Calculated properties

PBEsol run on Sr2BaPbS4 (space group P2/m, No. 10) finished: average electron effective mass = 0.46 m_0